Relaxed structures from a DFT study of an adlayer of CH3 on Rh(100)

They can include metastable forms and reference structures, such as a clean host or a free molecule. Learned potentials proposed many of the starting structures, and made any amorphous part.

A slab (C6H18Rh80), relaxed in rev-vdW-DF2 with the first 48 atoms held:
104
Lattice="10.7803 0 0 0 10.7803 0 0 0 25" pbc="T T F"
Rh 0 0 6
Rh 2.695 0 6
Rh 5.39 0 6
Rh 8.085 0 6
Rh 0 2.695 6
Rh 2.695 2.695 6
Rh 5.39 2.695 6
Rh 8.085 2.695 6
Rh 0 5.39 6
Rh 2.695 5.39 6
Rh 5.39 5.39 6
Rh 8.085 5.39 6
Rh 0 8.085 6
Rh 2.695 8.085 6
Rh 5.39 8.085 6
Rh 8.085 8.085 6
Rh 1.347 1.347 7.906
Rh 4.043 1.347 7.906
Rh 6.738 1.347 7.906
Rh 9.433 1.347 7.906
Rh 1.347 4.043 7.906
Rh 4.043 4.043 7.906
Rh 6.738 4.043 7.906
Rh 9.433 4.043 7.906
Rh 1.347 6.738 7.906
Rh 4.043 6.738 7.906
Rh 6.738 6.738 7.906
Rh 9.433 6.738 7.906
Rh 1.347 9.433 7.906
Rh 4.043 9.433 7.906
Rh 6.738 9.433 7.906
Rh 9.433 9.433 7.906
Rh 0 0 9.811
Rh 2.695 0 9.811
Rh 5.39 0 9.811
Rh 8.085 0 9.811
Rh 0 2.695 9.811
Rh 2.695 2.695 9.811
Rh 5.39 2.695 9.811
Rh 8.085 2.695 9.811
Rh 0 5.39 9.811
Rh 2.695 5.39 9.811
Rh 5.39 5.39 9.811
Rh 8.085 5.39 9.811
Rh 0 8.085 9.811
Rh 2.695 8.085 9.811
Rh 5.39 8.085 9.811
Rh 8.085 8.085 9.811
Rh 1.348 1.346 11.734
Rh 4.043 1.346 11.733
Rh 6.736 1.345 11.733
Rh 9.434 1.345 11.734
Rh 1.346 4.045 11.734
Rh 4.044 4.045 11.734
Rh 6.738 4.045 11.733
Rh 9.433 4.045 11.734
Rh 1.346 6.737 11.744
Rh 4.044 6.737 11.743
Rh 6.738 6.738 11.743
Rh 9.433 6.738 11.743
Rh 1.347 9.432 11.743
Rh 4.043 9.432 11.743
Rh 6.736 9.433 11.743
Rh 9.434 9.434 11.744
Rh 8.086 0.005 13.549
Rh 0 2.695 13.549
Rh 2.694 2.695 13.541
Rh 5.39 2.695 13.548
Rh 8.086 2.696 13.541
Rh 2.694 5.385 13.549
Rh 0 8.085 13.546
Rh 5.39 8.085 13.545
Rh 2.696 0.009 13.551
Rh 5.396 0.016 13.615
Rh 10.777 0.013 13.616
Rh 0.003 5.377 13.616
Rh 5.385 5.375 13.615
Rh 8.085 5.381 13.551
Rh 2.697 8.094 13.608
Rh 8.083 8.077 13.608
C 10.694 0.028 15.691
C 5.511 0.082 15.688
C 5.269 5.308 15.688
C 0.085 5.363 15.691
C 8.047 7.955 15.682
C 2.735 8.216 15.682
H 6.564 0.171 15.998
H 9.665 0.252 16.014
H 4.938 0.951 16.047
H 5.837 4.437 16.047
H 1.111 5.13 16.015
H 4.215 5.226 15.998
H 8.123 6.902 15.993
H 3.682 7.787 16.042
H 7.102 8.389 16.043
H 2.655 9.269 15.992
H 0.602 0.803 16.061
H 10.168 4.596 16.061
H 5.71 6.238 16.078
H 10.566 6.358 16.054
H 1.884 7.639 16.073
H 8.9 8.529 16.073
H 0.221 9.816 16.054
H 5.076 9.931 16.077

A slab (C6H18Rh80), relaxed in rev-vdW-DF2 with the first 48 atoms held:
104
Lattice="10.7803 0 0 0 10.7803 0 0 0 25" pbc="T T F"
Rh 0 0 6
Rh 2.695 0 6
Rh 5.39 0 6
Rh 8.085 0 6
Rh 0 2.695 6
Rh 2.695 2.695 6
Rh 5.39 2.695 6
Rh 8.085 2.695 6
Rh 0 5.39 6
Rh 2.695 5.39 6
Rh 5.39 5.39 6
Rh 8.085 5.39 6
Rh 0 8.085 6
Rh 2.695 8.085 6
Rh 5.39 8.085 6
Rh 8.085 8.085 6
Rh 1.347 1.347 7.906
Rh 4.043 1.347 7.906
Rh 6.738 1.347 7.906
Rh 9.433 1.347 7.906
Rh 1.347 4.043 7.906
Rh 4.043 4.043 7.906
Rh 6.738 4.043 7.906
Rh 9.433 4.043 7.906
Rh 1.347 6.738 7.906
Rh 4.043 6.738 7.906
Rh 6.738 6.738 7.906
Rh 9.433 6.738 7.906
Rh 1.347 9.433 7.906
Rh 4.043 9.433 7.906
Rh 6.738 9.433 7.906
Rh 9.433 9.433 7.906
Rh 0 0 9.811
Rh 2.695 0 9.811
Rh 5.39 0 9.811
Rh 8.085 0 9.811
Rh 0 2.695 9.811
Rh 2.695 2.695 9.811
Rh 5.39 2.695 9.811
Rh 8.085 2.695 9.811
Rh 0 5.39 9.811
Rh 2.695 5.39 9.811
Rh 5.39 5.39 9.811
Rh 8.085 5.39 9.811
Rh 0 8.085 9.811
Rh 2.695 8.085 9.811
Rh 5.39 8.085 9.811
Rh 8.085 8.085 9.811
Rh 1.347 1.348 11.748
Rh 6.72 1.343 11.73
Rh 9.431 1.345 11.736
Rh 4.045 1.362 11.741
Rh 1.339 4.041 11.739
Rh 4.048 4.048 11.741
Rh 9.426 4.036 11.735
Rh 6.748 4.054 11.736
Rh 1.348 6.736 11.734
Rh 4.031 6.722 11.735
Rh 6.753 6.733 11.72
Rh 9.445 6.749 11.718
Rh 1.359 9.443 11.733
Rh 4.044 9.427 11.734
Rh 6.716 9.43 11.724
Rh 9.435 9.444 11.718
Rh 10.772 2.688 13.535
Rh 2.688 8.082 13.524
Rh 8.09 8.11 13.514
Rh 8.074 10.765 13.524
Rh 0.011 0.025 13.623
Rh 2.733 0.019 13.604
Rh 2.705 2.727 13.607
Rh 5.428 2.729 13.604
Rh 8.102 2.66 13.615
Rh 2.666 5.41 13.61
Rh 5.406 5.425 13.594
Rh 8.089 5.42 13.591
Rh 10.747 5.414 13.595
Rh 0.001 8.123 13.595
Rh 5.403 8.084 13.604
Rh 5.408 10.773 13.604
C 6.543 2.724 15.398
C 2.628 3.815 15.409
C 9.696 5.376 15.413
C 5.396 6.511 15.397
C 10.761 9.227 15.388
C 3.811 10.726 15.408
H 7.689 2.649 15.5
H 2.492 4.95 15.506
H 8.557 5.399 15.508
H 5.386 7.659 15.489
H 10.773 10.374 15.503
H 4.949 10.635 15.505
H 6.187 1.839 15.946
H 1.739 3.414 15.92
H 6.287 3.654 15.926
H 9.994 4.44 15.911
H 4.489 6.196 15.935
H 6.307 6.222 15.943
H 0.881 8.9 15.933
H 9.837 8.924 15.906
H 3.441 9.817 15.911
H 3.544 0.856 15.964
H 3.553 3.584 15.958
H 10.037 6.261 15.97

A slab (C8H24Rh80), relaxed in rev-vdW-DF2 with the first 48 atoms held:
112
Lattice="10.7803 0 0 0 10.7803 0 0 0 25" pbc="T T F"
Rh 0 0 6
Rh 2.695 0 6
Rh 5.39 0 6
Rh 8.085 0 6
Rh 0 2.695 6
Rh 2.695 2.695 6
Rh 5.39 2.695 6
Rh 8.085 2.695 6
Rh 0 5.39 6
Rh 2.695 5.39 6
Rh 5.39 5.39 6
Rh 8.085 5.39 6
Rh 0 8.085 6
Rh 2.695 8.085 6
Rh 5.39 8.085 6
Rh 8.085 8.085 6
Rh 1.347 1.347 7.906
Rh 4.043 1.347 7.906
Rh 6.738 1.347 7.906
Rh 9.433 1.347 7.906
Rh 1.347 4.043 7.906
Rh 4.043 4.043 7.906
Rh 6.738 4.043 7.906
Rh 9.433 4.043 7.906
Rh 1.347 6.738 7.906
Rh 4.043 6.738 7.906
Rh 6.738 6.738 7.906
Rh 9.433 6.738 7.906
Rh 1.347 9.433 7.906
Rh 4.043 9.433 7.906
Rh 6.738 9.433 7.906
Rh 9.433 9.433 7.906
Rh 0 0 9.811
Rh 2.695 0 9.811
Rh 5.39 0 9.811
Rh 8.085 0 9.811
Rh 0 2.695 9.811
Rh 2.695 2.695 9.811
Rh 5.39 2.695 9.811
Rh 8.085 2.695 9.811
Rh 0 5.39 9.811
Rh 2.695 5.39 9.811
Rh 5.39 5.39 9.811
Rh 8.085 5.39 9.811
Rh 0 8.085 9.811
Rh 2.695 8.085 9.811
Rh 5.39 8.085 9.811
Rh 8.085 8.085 9.811
Rh 1.348 1.347 11.739
Rh 4.043 1.347 11.739
Rh 6.739 1.347 11.739
Rh 9.432 1.347 11.739
Rh 1.348 4.043 11.739
Rh 4.042 4.043 11.739
Rh 6.738 4.043 11.739
Rh 9.433 4.043 11.739
Rh 1.348 6.738 11.739
Rh 4.042 6.737 11.739
Rh 6.738 6.737 11.739
Rh 9.433 6.737 11.739
Rh 1.348 9.434 11.739
Rh 4.043 9.434 11.739
Rh 6.738 9.433 11.739
Rh 9.432 9.433 11.739
Rh 2.695 0 13.547
Rh 8.085 0 13.547
Rh 0 2.695 13.541
Rh 5.39 2.695 13.541
Rh 2.695 5.39 13.547
Rh 8.085 5.39 13.547
Rh 0 8.085 13.541
Rh 5.39 8.085 13.541
Rh 0.011 0.001 13.609
Rh 2.696 2.706 13.609
Rh 8.084 2.684 13.609
Rh 5.401 5.391 13.609
Rh 10.769 5.389 13.609
Rh 2.694 8.074 13.609
Rh 8.086 8.096 13.609
Rh 5.379 10.779 13.609
C 0.195 0.02 15.679
C 8.065 2.501 15.679
C 2.715 2.889 15.679
C 5.585 5.41 15.679
C 10.585 5.37 15.679
C 2.675 7.891 15.679
C 8.105 8.28 15.679
C 5.196 10.76 15.679
H 4.134 0.008 15.969
H 8.093 1.438 15.969
H 2.687 3.951 15.97
H 6.647 5.382 15.97
H 9.523 5.398 15.969
H 2.703 6.829 15.969
H 8.077 9.342 15.969
H 1.257 10.772 15.969
H 5.716 0.864 16.076
H 10.507 0.941 16.06
H 1.83 2.369 16.076
H 3.635 2.421 16.06
H 7.145 2.969 16.06
H 8.95 3.021 16.076
H 0.273 4.45 16.06
H 5.064 4.525 16.076
H 0.325 6.255 16.076
H 5.116 6.33 16.06
H 7.221 7.759 16.076
H 9.026 7.812 16.06
H 1.755 8.358 16.06
H 3.559 8.411 16.076
H 5.664 9.84 16.06
H 10.454 9.916 16.076

A slab (C8H24Rh80), relaxed in rev-vdW-DF2 with the first 48 atoms held:
112
Lattice="10.7803 0 0 0 10.7803 0 0 0 25" pbc="T T F"
Rh 0 0 6
Rh 2.695 0 6
Rh 5.39 0 6
Rh 8.085 0 6
Rh 0 2.695 6
Rh 2.695 2.695 6
Rh 5.39 2.695 6
Rh 8.085 2.695 6
Rh 0 5.39 6
Rh 2.695 5.39 6
Rh 5.39 5.39 6
Rh 8.085 5.39 6
Rh 0 8.085 6
Rh 2.695 8.085 6
Rh 5.39 8.085 6
Rh 8.085 8.085 6
Rh 1.347 1.347 7.906
Rh 4.043 1.347 7.906
Rh 6.738 1.347 7.906
Rh 9.433 1.347 7.906
Rh 1.347 4.043 7.906
Rh 4.043 4.043 7.906
Rh 6.738 4.043 7.906
Rh 9.433 4.043 7.906
Rh 1.347 6.738 7.906
Rh 4.043 6.738 7.906
Rh 6.738 6.738 7.906
Rh 9.433 6.738 7.906
Rh 1.347 9.433 7.906
Rh 4.043 9.433 7.906
Rh 6.738 9.433 7.906
Rh 9.433 9.433 7.906
Rh 0 0 9.811
Rh 2.695 0 9.811
Rh 5.39 0 9.811
Rh 8.085 0 9.811
Rh 0 2.695 9.811
Rh 2.695 2.695 9.811
Rh 5.39 2.695 9.811
Rh 8.085 2.695 9.811
Rh 0 5.39 9.811
Rh 2.695 5.39 9.811
Rh 5.39 5.39 9.811
Rh 8.085 5.39 9.811
Rh 0 8.085 9.811
Rh 2.695 8.085 9.811
Rh 5.39 8.085 9.811
Rh 8.085 8.085 9.811
Rh 1.339 1.341 11.731
Rh 4.02 1.337 11.731
Rh 6.744 1.356 11.731
Rh 9.444 1.37 11.731
Rh 4.034 4.037 11.731
Rh 6.715 4.032 11.731
Rh 1.358 4.065 11.731
Rh 9.439 4.051 11.731
Rh 1.354 6.746 11.731
Rh 6.729 6.732 11.731
Rh 9.41 6.727 11.731
Rh 4.053 6.76 11.731
Rh 1.325 9.422 11.731
Rh 4.049 9.441 11.731
Rh 9.424 9.427 11.731
Rh 6.748 9.455 11.731
Rh 2.663 0.008 13.588
Rh 5.397 0.042 13.589
Rh 8.077 0.032 13.588
Rh 2.653 2.688 13.589
Rh 5.358 2.703 13.588
Rh 8.092 2.737 13.589
Rh 10.772 2.727 13.588
Rh 0.007 5.432 13.589
Rh 2.687 5.422 13.588
Rh 5.348 5.384 13.589
Rh 8.053 5.398 13.588
Rh 2.702 8.127 13.589
Rh 5.382 8.117 13.588
Rh 8.043 8.079 13.589
Rh 10.748 8.094 13.588
Rh 10.738 10.774 13.589
C 9.717 0.018 15.421
C 5.372 1.064 15.421
C 1.632 2.713 15.421
C 8.068 3.757 15.421
C 4.327 5.408 15.421
C 10.762 6.454 15.42
C 7.023 8.103 15.421
C 2.678 9.147 15.421
H 8.586 0.141 15.501
H 5.248 2.195 15.501
H 0.501 2.837 15.502
H 7.945 4.888 15.502
H 3.196 5.53 15.501
H 10.639 7.585 15.501
H 5.892 8.226 15.501
H 2.555 10.278 15.502
H 6.309 0.838 15.95
H 1.858 1.776 15.95
H 9.006 3.531 15.949
H 4.554 4.47 15.949
H 0.919 6.228 15.95
H 7.249 7.166 15.95
H 3.616 8.921 15.95
H 9.944 9.861 15.95
H 4.501 0.668 15.965
H 10.112 0.889 15.965
H 7.197 3.362 15.965
H 2.028 3.584 15.965
H 9.891 6.059 15.964
H 4.722 6.279 15.965
H 1.807 8.752 15.965
H 7.418 8.974 15.965

A slab (C8H24Rh80), relaxed in rev-vdW-DF2 with the first 48 atoms held:
112
Lattice="10.7803 0 0 0 10.7803 0 0 0 25" pbc="T T F"
Rh 0 0 6
Rh 2.695 0 6
Rh 5.39 0 6
Rh 8.085 0 6
Rh 0 2.695 6
Rh 2.695 2.695 6
Rh 5.39 2.695 6
Rh 8.085 2.695 6
Rh 0 5.39 6
Rh 2.695 5.39 6
Rh 5.39 5.39 6
Rh 8.085 5.39 6
Rh 0 8.085 6
Rh 2.695 8.085 6
Rh 5.39 8.085 6
Rh 8.085 8.085 6
Rh 1.347 1.347 7.906
Rh 4.043 1.347 7.906
Rh 6.738 1.347 7.906
Rh 9.433 1.347 7.906
Rh 1.347 4.043 7.906
Rh 4.043 4.043 7.906
Rh 6.738 4.043 7.906
Rh 9.433 4.043 7.906
Rh 1.347 6.738 7.906
Rh 4.043 6.738 7.906
Rh 6.738 6.738 7.906
Rh 9.433 6.738 7.906
Rh 1.347 9.433 7.906
Rh 4.043 9.433 7.906
Rh 6.738 9.433 7.906
Rh 9.433 9.433 7.906
Rh 0 0 9.811
Rh 2.695 0 9.811
Rh 5.39 0 9.811
Rh 8.085 0 9.811
Rh 0 2.695 9.811
Rh 2.695 2.695 9.811
Rh 5.39 2.695 9.811
Rh 8.085 2.695 9.811
Rh 0 5.39 9.811
Rh 2.695 5.39 9.811
Rh 5.39 5.39 9.811
Rh 8.085 5.39 9.811
Rh 0 8.085 9.811
Rh 2.695 8.085 9.811
Rh 5.39 8.085 9.811
Rh 8.085 8.085 9.811
Rh 1.348 1.349 11.739
Rh 4.043 1.348 11.739
Rh 6.737 1.347 11.739
Rh 9.433 1.348 11.739
Rh 1.347 4.042 11.739
Rh 4.043 4.043 11.739
Rh 6.737 4.043 11.739
Rh 9.433 4.042 11.739
Rh 1.347 6.738 11.739
Rh 4.043 6.739 11.739
Rh 6.738 6.739 11.739
Rh 9.433 6.738 11.739
Rh 1.347 9.433 11.739
Rh 4.042 9.432 11.739
Rh 6.738 9.432 11.739
Rh 9.434 9.433 11.739
Rh 2.695 0 13.541
Rh 8.085 0 13.541
Rh 0 2.695 13.547
Rh 5.39 2.695 13.547
Rh 2.695 5.39 13.541
Rh 8.085 5.39 13.541
Rh 0 8.085 13.547
Rh 5.39 8.085 13.547
Rh 5.391 0.011 13.609
Rh 2.685 2.694 13.609
Rh 8.096 2.697 13.609
Rh 0.001 5.401 13.609
Rh 5.389 5.38 13.609
Rh 2.705 8.087 13.609
Rh 8.075 8.084 13.609
Rh 10.779 10.77 13.609
C 5.415 0.187 15.68
C 2.51 2.671 15.68
C 8.269 2.722 15.68
C 5.364 5.206 15.68
C 0.025 5.577 15.68
C 2.88 8.112 15.68
C 7.898 8.06 15.68
C 10.754 10.596 15.68
H 5.375 1.248 15.972
H 1.449 2.71 15.973
H 9.33 2.682 15.974
H 5.4 4.145 15.973
H 10.765 6.638 15.973
H 3.941 8.073 15.973
H 6.837 8.1 15.973
H 0.014 9.535 15.973
H 0.851 0.348 16.078
H 9.827 0.273 16.057
H 2.969 1.745 16.058
H 7.737 1.845 16.078
H 3.041 3.549 16.077
H 7.81 3.648 16.057
H 9.928 5.044 16.078
H 0.952 5.119 16.057
H 4.439 5.667 16.057
H 6.243 5.735 16.078
H 8.357 7.134 16.057
H 2.349 7.234 16.078
H 8.43 8.938 16.078
H 2.421 9.038 16.057
H 4.537 10.436 16.078
H 6.341 10.509 16.057

A slab (C8H24Rh80), relaxed in rev-vdW-DF2 with the first 48 atoms held:
112
Lattice="10.7803 0 0 0 10.7803 0 0 0 25" pbc="T T F"
Rh 0 0 6
Rh 2.695 0 6
Rh 5.39 0 6
Rh 8.085 0 6
Rh 0 2.695 6
Rh 2.695 2.695 6
Rh 5.39 2.695 6
Rh 8.085 2.695 6
Rh 0 5.39 6
Rh 2.695 5.39 6
Rh 5.39 5.39 6
Rh 8.085 5.39 6
Rh 0 8.085 6
Rh 2.695 8.085 6
Rh 5.39 8.085 6
Rh 8.085 8.085 6
Rh 1.347 1.347 7.906
Rh 4.043 1.347 7.906
Rh 6.738 1.347 7.906
Rh 9.433 1.347 7.906
Rh 1.347 4.043 7.906
Rh 4.043 4.043 7.906
Rh 6.738 4.043 7.906
Rh 9.433 4.043 7.906
Rh 1.347 6.738 7.906
Rh 4.043 6.738 7.906
Rh 6.738 6.738 7.906
Rh 9.433 6.738 7.906
Rh 1.347 9.433 7.906
Rh 4.043 9.433 7.906
Rh 6.738 9.433 7.906
Rh 9.433 9.433 7.906
Rh 0 0 9.811
Rh 2.695 0 9.811
Rh 5.39 0 9.811
Rh 8.085 0 9.811
Rh 0 2.695 9.811
Rh 2.695 2.695 9.811
Rh 5.39 2.695 9.811
Rh 8.085 2.695 9.811
Rh 0 5.39 9.811
Rh 2.695 5.39 9.811
Rh 5.39 5.39 9.811
Rh 8.085 5.39 9.811
Rh 0 8.085 9.811
Rh 2.695 8.085 9.811
Rh 5.39 8.085 9.811
Rh 8.085 8.085 9.811
Rh 6.76 1.332 11.728
Rh 9.442 1.337 11.73
Rh 1.342 1.376 11.736
Rh 4.034 1.356 11.73
Rh 4.065 4.034 11.73
Rh 6.747 4.031 11.73
Rh 1.342 4.055 11.731
Rh 9.425 4.064 11.733
Rh 1.365 6.727 11.728
Rh 4.053 6.731 11.732
Rh 9.426 6.744 11.733
Rh 6.726 6.755 11.733
Rh 1.356 9.422 11.731
Rh 4.032 9.449 11.731
Rh 6.73 9.438 11.73
Rh 9.452 9.422 11.729
Rh 2.705 0.006 13.579
Rh 5.383 0.042 13.591
Rh 8.117 0.006 13.59
Rh 0.003 2.723 13.591
Rh 2.686 2.696 13.587
Rh 5.439 2.698 13.587
Rh 8.129 2.686 13.59
Rh 0.003 5.437 13.597
Rh 2.727 5.353 13.606
Rh 5.427 5.375 13.59
Rh 8.094 5.42 13.586
Rh 0.03 8.099 13.587
Rh 2.734 8.057 13.589
Rh 5.394 8.114 13.585
Rh 8.074 8.127 13.587
Rh 0.042 10.772 13.59
C 1.05 0.011 15.428
C 5.386 1.078 15.417
C 9.179 2.725 15.408
C 2.775 4.2 15.387
C 6.465 5.408 15.419
C 10.773 6.527 15.401
C 3.743 8.062 15.429
C 8.066 9.159 15.417
H 2.183 0.098 15.506
H 5.417 2.217 15.506
H 10.312 2.873 15.491
H 2.806 3.052 15.479
H 7.592 5.556 15.503
H 0.019 7.669 15.482
H 4.869 8.2 15.516
H 8.2 10.29 15.502
H 4.465 0.789 15.946
H 8.971 1.787 15.943
H 3.692 4.514 15.908
H 6.256 4.466 15.946
H 9.851 6.247 15.934
H 3.52 7.114 15.94
H 7.118 8.944 15.931
H 6.28 0.739 15.961
H 0.675 0.895 15.965
H 8.774 3.593 15.951
H 1.874 4.477 15.951
H 0.888 6.215 15.954
H 6.052 6.272 15.963
H 8.923 8.756 15.977
H 3.327 8.922 15.977
H 0.797 9.863 15.962

A slab (C10H30Rh80), relaxed in rev-vdW-DF2 with the first 48 atoms held:
120
Lattice="10.7803 0 0 0 10.7803 0 0 0 25" pbc="T T F"
Rh 0 0 6
Rh 2.695 0 6
Rh 5.39 0 6
Rh 8.085 0 6
Rh 0 2.695 6
Rh 2.695 2.695 6
Rh 5.39 2.695 6
Rh 8.085 2.695 6
Rh 0 5.39 6
Rh 2.695 5.39 6
Rh 5.39 5.39 6
Rh 8.085 5.39 6
Rh 0 8.085 6
Rh 2.695 8.085 6
Rh 5.39 8.085 6
Rh 8.085 8.085 6
Rh 1.347 1.347 7.906
Rh 4.043 1.347 7.906
Rh 6.738 1.347 7.906
Rh 9.433 1.347 7.906
Rh 1.347 4.043 7.906
Rh 4.043 4.043 7.906
Rh 6.738 4.043 7.906
Rh 9.433 4.043 7.906
Rh 1.347 6.738 7.906
Rh 4.043 6.738 7.906
Rh 6.738 6.738 7.906
Rh 9.433 6.738 7.906
Rh 1.347 9.433 7.906
Rh 4.043 9.433 7.906
Rh 6.738 9.433 7.906
Rh 9.433 9.433 7.906
Rh 0 0 9.811
Rh 2.695 0 9.811
Rh 5.39 0 9.811
Rh 8.085 0 9.811
Rh 0 2.695 9.811
Rh 2.695 2.695 9.811
Rh 5.39 2.695 9.811
Rh 8.085 2.695 9.811
Rh 0 5.39 9.811
Rh 2.695 5.39 9.811
Rh 5.39 5.39 9.811
Rh 8.085 5.39 9.811
Rh 0 8.085 9.811
Rh 2.695 8.085 9.811
Rh 5.39 8.085 9.811
Rh 8.085 8.085 9.811
Rh 1.351 1.35 11.721
Rh 9.427 1.341 11.721
Rh 4.05 1.358 11.718
Rh 6.738 1.351 11.71
Rh 1.336 4.039 11.75
Rh 9.438 4.037 11.739
Rh 4.038 4.052 11.748
Rh 6.742 4.055 11.731
Rh 1.357 9.432 11.737
Rh 4.043 9.434 11.729
Rh 6.735 9.424 11.728
Rh 9.435 9.427 11.743
Rh 1.343 6.737 11.755
Rh 4.033 6.728 11.757
Rh 6.737 6.741 11.758
Rh 9.441 6.75 11.759
Rh 2.706 0.006 13.528
Rh 8.078 0 13.517
Rh 5.395 2.697 13.519
Rh 5.41 0.023 13.587
Rh 10.778 0.02 13.573
Rh 2.712 2.675 13.587
Rh 8.062 2.676 13.591
Rh 10.778 2.693 13.579
Rh 2.644 5.355 13.643
Rh 5.403 5.378 13.619
Rh 8.072 5.39 13.588
Rh 10.754 5.396 13.59
Rh 0.04 8.145 13.642
Rh 2.715 8.081 13.584
Rh 5.4 8.088 13.584
Rh 8.072 8.106 13.618
C 10.687 0.967 15.428
C 9.749 5.311 15.425
C 3.699 8.237 15.422
H 10.661 2.09 15.535
H 8.629 5.261 15.534
H 4.816 8.322 15.528
C 2.937 2.087 15.572
C 5.583 0.198 15.652
H 3.002 0.996 15.736
C 7.851 2.534 15.654
C 2.23 5.183 15.69
C 5.619 5.292 15.689
C 7.84 8.232 15.685
C 0.386 8.523 15.679
H 9.767 0.606 15.907
H 5.599 1.252 15.947
H 1.497 4.41 15.933
H 10.119 4.398 15.911
H 3.307 9.159 15.875
H 1.171 9.255 15.888
H 0.797 0.629 15.972
H 7.845 1.481 15.957
H 3.858 2.546 15.963
H 6.915 3.011 15.972
H 5.214 4.329 16.034
H 6.664 5.381 16.01
H 10.07 6.204 15.971
H 3.394 7.357 15.997
H 6.803 8.07 16.003
H 8.169 9.231 16.009
H 6.508 10.489 15.983
H 2.064 2.482 16.105
H 8.7 3.048 16.121
H 3.194 4.931 16.147
H 1.869 6.15 16.054
H 5.037 6.117 16.117
H 8.483 7.465 16.131
H 0.671 7.56 16.122
H 10.219 8.871 16.102
H 4.721 10.482 16.113

A slab (C10H30Rh80), relaxed in rev-vdW-DF2 with the first 48 atoms held:
120
Lattice="10.7803 0 0 0 10.7803 0 0 0 25" pbc="T T F"
Rh 0 0 6
Rh 2.695 0 6
Rh 5.39 0 6
Rh 8.085 0 6
Rh 0 2.695 6
Rh 2.695 2.695 6
Rh 5.39 2.695 6
Rh 8.085 2.695 6
Rh 0 5.39 6
Rh 2.695 5.39 6
Rh 5.39 5.39 6
Rh 8.085 5.39 6
Rh 0 8.085 6
Rh 2.695 8.085 6
Rh 5.39 8.085 6
Rh 8.085 8.085 6
Rh 1.347 1.347 7.906
Rh 4.043 1.347 7.906
Rh 6.738 1.347 7.906
Rh 9.433 1.347 7.906
Rh 1.347 4.043 7.906
Rh 4.043 4.043 7.906
Rh 6.738 4.043 7.906
Rh 9.433 4.043 7.906
Rh 1.347 6.738 7.906
Rh 4.043 6.738 7.906
Rh 6.738 6.738 7.906
Rh 9.433 6.738 7.906
Rh 1.347 9.433 7.906
Rh 4.043 9.433 7.906
Rh 6.738 9.433 7.906
Rh 9.433 9.433 7.906
Rh 0 0 9.811
Rh 2.695 0 9.811
Rh 5.39 0 9.811
Rh 8.085 0 9.811
Rh 0 2.695 9.811
Rh 2.695 2.695 9.811
Rh 5.39 2.695 9.811
Rh 8.085 2.695 9.811
Rh 0 5.39 9.811
Rh 2.695 5.39 9.811
Rh 5.39 5.39 9.811
Rh 8.085 5.39 9.811
Rh 0 8.085 9.811
Rh 2.695 8.085 9.811
Rh 5.39 8.085 9.811
Rh 8.085 8.085 9.811
Rh 1.351 1.35 11.721
Rh 9.427 1.341 11.721
Rh 4.05 1.358 11.718
Rh 6.738 1.351 11.71
Rh 1.336 4.039 11.75
Rh 9.438 4.037 11.739
Rh 4.037 4.052 11.748
Rh 6.741 4.055 11.731
Rh 1.356 9.432 11.737
Rh 4.043 9.434 11.729
Rh 6.735 9.424 11.728
Rh 9.435 9.427 11.742
Rh 1.343 6.737 11.755
Rh 4.033 6.728 11.757
Rh 6.737 6.741 11.758
Rh 9.44 6.75 11.759
Rh 2.706 0.006 13.527
Rh 8.078 0 13.517
Rh 5.395 2.697 13.52
Rh 5.409 0.023 13.587
Rh 10.778 0.02 13.573
Rh 2.712 2.675 13.588
Rh 8.062 2.676 13.591
Rh 10.778 2.693 13.58
Rh 2.643 5.356 13.643
Rh 5.402 5.378 13.62
Rh 8.071 5.39 13.589
Rh 10.754 5.396 13.591
Rh 0.039 8.146 13.642
Rh 2.715 8.081 13.584
Rh 5.399 8.089 13.584
Rh 8.071 8.107 13.617
C 10.691 0.974 15.425
C 9.742 5.311 15.422
C 3.692 8.242 15.424
H 10.667 2.098 15.533
H 8.621 5.259 15.531
H 4.809 8.326 15.53
C 2.939 2.099 15.576
C 5.578 0.2 15.652
H 3.002 1.008 15.742
C 7.849 2.533 15.654
C 2.222 5.191 15.69
C 5.613 5.295 15.69
C 7.834 8.233 15.683
C 0.376 8.528 15.68
H 9.77 0.615 15.906
H 5.598 1.254 15.947
H 1.491 4.417 15.933
H 10.112 4.399 15.909
H 3.299 9.165 15.875
H 1.166 9.254 15.89
H 0.801 0.636 15.969
H 7.839 1.48 15.956
H 3.86 2.558 15.964
H 6.915 3.013 15.971
H 5.209 4.332 16.035
H 6.658 5.386 16.012
H 10.059 6.205 15.969
H 3.386 7.362 16
H 6.796 8.066 16.001
H 8.159 9.233 16.008
H 6.5 10.487 15.985
H 2.067 2.497 16.108
H 8.7 3.044 16.121
H 3.186 4.943 16.149
H 5.03 6.12 16.116
H 1.858 6.158 16.05
H 8.479 7.468 16.132
H 0.651 7.563 16.126
H 10.21 8.885 16.099
H 4.713 10.488 16.112
